{"compound": "initially unpassivated ruthenium (0001) surface with nitrogen adsorbed to an areal density of 1.3 atoms/nm²", "system": "A = 0.76 nm² per surface cell", "method": "r²SCAN+rVV10", "remark": "from a provisional projection", "initial-state average ICOHP of the back bonds to Ru left unbroken, for surface Ru that gains 1 added N neighbours [eV]": -1.57, "final-state average ICOHP of the unbroken back bonds to Ru of surface Ru atoms having 1 added N neighbors [eV]": -1.34}
{"compound": "initially bare RuAl(110), after adsorbing 1.0 N per nm²", "system": "1.00 nm² cell", "method": "r²SCAN+rVV10", "remark": "from a provisional projection; r2SCAN+rVV10's magnetism here may be an artefact", "pre-modification mean ICOHP of the back bonds to Ru that survive, at surface Al that becomes bonded to 1 added N [eV]": -1.89, "back-bond strength as mean ICOHP after modification, intact Al–Ru bonds of surface Al bonded to 1 added N [eV]": -1.62}